First-principles data

Formula & Space group & System & Method & Formation energy with Fermi level in mid gap [eV] \\
\hline
silver zinc phosphate (AgZnPO$_{4}$) & P2$_{1}$, #4 & carbon at the oxygen position, Wyckoff 2a, (x, y, z) = (0.33, 0.47, 0.16), μ$_{i}$ fixed by the compound's decomposition products & r2SCAN with HSE06 band edges & 7.76 \\